{"compound": "PtO2(001) surface", "space_group": "Pa-3, cubic", "system": "slab thickness = 7.4 Å", "method": "HSE06", "IP [eV]": 7.44}
{"compound": "Sr2CN2F2(11-20) surface", "space_group": "P-3m1, trigonal", "system": "slab thickness = 10.0 Å", "method": "GAM", "IP [eV]": 3.82}